First-principles data

Calculations on atomic H adsorbed on amorphous SiO2 with 2.1 OSiMe3 and 2.1 OH per nm² (surface coverage 0.69 /nm²) with r2SCAN+rVV10 (remark: one small patch, and a learned potential made the glass; the surface is metastable, as it has a lower form; at best metastable, as a reacted form is lower in r2SCAN+rVV10) yield a surface preparation energy (distortion to the adsorption geometry) of 0.00 eV, an interaction energy of the deformed adsorbate and surface of -0.11 eV, a non-local van der Waals contribution to the adsorption energy of -0.05 eV, a zero-point energy change upon adsorption (ΔZPE) of 0.04 eV and an ω_max of the adsorbate (harmonic) of 286 1/cm.
With r2SCAN, we obtain for an In atom (with a share of the trapped electrons; neighbours O at 2.13, 2.15 and 2.18 Å; nearest metal Ga at 2.95 Å; 4.61 Å from the defect) at interstitial H (charge -1; as a hydroxyl; nearest metals Ga at 2.2 Å, Ga at 2.5 Å, Ga at 2.7 Å, Zn at 2.8 Å and In at 3.0 Å) in InGaZnO4 in the amorphous state (remark: a learned potential made the glass; metals trap two of the electrons, and in HSE06 such forms are almost never as stable as charge +1; includes a lasting rearrangement of the glass) a s-electron gain inside the atomic sphere vs. the same atom with no defect of 0.13.
With HSE06, we obtain for an O vacancy with added S near the interface of amorphous Al2O3 on amorphous InGaZnO4 (2.0 Å into the amorphous Al2O3 from interface 1) (remark: one site in one model) a net spin moment, q = +2 of 0.00 μ_B, a shortest bond distance from the S atom, to a neighbouring O, charge state +2 of 1.659 angstrom and an IAO charge of the S atom, charge state +2 of 0.23 e.
Calculations on a near-interface Ge dangling bond with three Ge back-bonds at Al2O3/Ge(001) (0.7 Å into the Ge from interface 1, the upper (001) face of Ge against Al2O3, total charge +1, reaction: Ge-H + H on an anion → bare Ge + H2) with r2SCAN + transition-state theory with a kT/h prefactor (remark: one path at one site in one model; an end point may not be fully relaxed; not checked against measurements) yield a log10 of the ZPE-corrected reverse rate constant in s⁻¹ at 125 °C of -4.7 and a log10 of the ZPE-corrected reverse rate constant in s⁻¹ at 400 °C of 2.7.
With HSE06 on r2SCAN geometries, we obtain for a Ga atom (neighbours O at 1.81, 1.86, 1.87 and 1.89 Å; nearest metal Ga at 2.93 Å; 4.45 Å from the defect) at an O vacancy (charge +1; the missing O was bonded to 3 Ga; nearest metals Ga at 1.7 Å, Ga at 1.7 Å, Ga at 2.5 Å, Ga at 3.1 Å and Ga at 3.1 Å) in Ga2O3 in the amorphous state (remark: a learned potential made the glass; this form is never the stable one in HSE06) a l = 0 component of the spin population in the atom's PAW augmentation sphere of 0.002 electrons, a p-projected spin density integrated over the atomic PAW sphere of 0.002 electrons and a d component of the site-projected spin magnetisation (PAW sphere) of 0.000 electrons.
With rev-vdW-DF2, we obtain for the bond scission of adsorbed CF4 that gives CF3* and F* on copper (111) (remark: not checked against measurements) a reaction energy at infinite separation of the adsorbed species of 0.23 eV.
With scalar-relativistic ωB97M-V, we obtain for the Mg + Si system (two neutral atoms in free space) (lowest unrestricted SCF solution located) (remark: unlike r2SCAN's) a difference between the numbers of majority- and minority-spin electrons at 0.15 Å of 0.00 and a difference between the numbers of majority- and minority-spin electrons at 0.8 Å of 0.00.
With RPBE//r2SCAN+rVV10, we obtain for the reaction Al(CH3)2* → AlCH3* + CH3* (decomposition of an adsorbed fragment; the group's CH3 moves to a surface Si atom that is three or more bonds from its site, and its Al atom bonds to a surface Si atom that is two bonds from its site) at the two atoms of one dimer (Si-Al(CH3)2 and Si-CH3) on otherwise clean Si(001)-2×1 (2.36 nm² cell) (remark: r2SCAN+rVV10 missed its lab check on barriers; a state with two lone dangling bonds may have a lower, spin-polarized form; the surface rearranged as it relaxed) an Ea (relative to the path's starting point) of 0.48 eV, an activation energy of the reverse reaction of 1.20 eV and an overall activation energy, largest rise from any state to a later one of 0.48 eV.
Calculations on antipolar Pbca-HfO2 with 12.5% of the host cations replaced by yttrium and 12.5% by niobium (σ = 0, single SQS configuration, Hf24Y4Nb4O64) with r2SCAN (remark: not checked against measurements) yield a short lattice constant of the pseudocubic cell of 5.027 angstrom, an intermediate-length cell edge in the pseudocubic setting of 5.088 angstrom and a long-axis lattice parameter of the pseudocubic cell of 5.244 angstrom.
Calculations on HF2⁻ attack on GeH(SiH3)2–H (molecular model of SiGe) in water with rupture of the Ge–H bond (microsolvated by 3 additional H2O, c(etchant) = 1 mol/L, direct path without an adduct) with PBE0-D3(BJ)/SMD//B3LYP-D4 (remark: this method missed its lab check; the change with temperature is unreliable; ωB97M-V's barriers for Ge and SiGe are far above those from measured etch rates) yield a per-bond log10 TST rate (rate in s⁻¹) for 1 M etchant at T = 80 °C of -8.7.
With r2SCAN + transition-state theory with r2SCAN vibrations, we obtain for the Si adatom on Rh-terminated Pnma Rh2Si(100) (unreconstructed surface, lowest-energy termination) (remark: this method missed its lab check on pure metals' adatoms) a log10 D of the defect itself, not weighted by its concentration, in cm²/s at 300 °C along [010] of -11.1, a log10 surface mass diffusivity δD [cm³/s], stoichiometric crystal, [010] direction, 100 °C of -43.2, a log10 surface mass diffusivity δD [cm³/s], stoichiometric crystal, [010] direction, 300 °C of -31.1 and a log10 surface mass diffusivity δD [cm³/s], stoichiometric crystal, [010] direction, 400 °C of -27.8.
With DD-RSH-CAM, we obtain for tellurium-site carbon in 2H-molybdenum ditelluride a d_min(C–Mo), q = -1 of 1.99 angstrom and a carbon displacement from the lattice site in the -1 charge state of 0.99 angstrom.
Calculations on germanium-site iron in zinc-blende Ge0.5Si0.5 (ordered configuration, -1 charge state, spin moment 1 μB, carrier scattering excluded, defect density 1e20 cm⁻³) with r2SCAN + T-matrix and Boltzmann transport (remark: this method missed its lab check on dopants that give free carriers; leaves out scattering by the defect's spin or reorientation; rough, as its electronic state depends on the k-points; the real, disordered material conducts heat much less well) yield a κph at room temperature for a 20 nm phonon-boundary scattering length of 7.86 W/(m·K), a κph at room temperature for a 100 nm phonon-boundary scattering length of 15.6 W/(m·K) and a κph at room temperature for a 1000 nm phonon-boundary scattering length of 22.5 W/(m·K).
Calculations on a surface O atom (bonded to Cl of the adsorbate; accepting an H bond from O; 0.3 Å below the adsorbate-free surface's top heavy atom) beside reacted ClF3 (split into ClFO (with O from the slab, with no bond to the surface) and 2 × F (on Al)) on Al2O3 (amorphous, 7.2 surface OH per nm²) (at a coverage of 0.90/nm²) with r2SCAN+rVV10 (remark: one small patch, and a learned potential made the glass; the surface is metastable, as it has a lower form; other products may be lower) yield a d(O–Cl_ads) of 1.52 angstrom and a H···acceptor distance of the hydrogen bond accepted from O of 1.54 angstrom.
With ωB97M(2)//PBE0-D3(BJ), we obtain for the gas-phase reaction SeMe(OSiMe3) → SeMe + OSiMe3 (remark: not checked against measurements) a BDE at 298 K of 282.0 kJ mol⁻¹.
With optB88-vdW//r2SCAN+rVV10, we obtain for the reaction MoCl4* + H2 → MoHCl3* + HCl on Cu2O(100) with 5.6 bridging OH per nm² (a model of copper's native oxide), carrying the product of O-H* + MoCl5 → O-MoCl4* + HCl (surface cell area 1.43 nm²) (remark: not checked against measurements; a lower path may exist) a surface reaction barrier starting from the adsorbed state of 1.21 eV and a transition-state energy referenced to the reactants at infinite separation of 1.15 eV.